{"formula": "indium phosphide InP", "case": "Na atom occupying an In lattice site, lowest formation energy configuration for each q", "xc": "DD-r2SCAN", "diagonal component of the isotropic elastic dipole tensor, P11 = P22 = P33 (charge state -2, EF at VBM, positive for lattice expansion) [eV]": 3.1}
{"formula": "3C-SiC", "sg": "F-43m", "case": "Rh on Si's site, in its lowest form at each charge", "xc": "HSE06", "remark": "not checked against measurements", "diagonal component of the isotropic elastic dipole tensor, P11 = P22 = P33 (charge state +1, EF at VBM, positive for lattice expansion) [eV]": 5.9}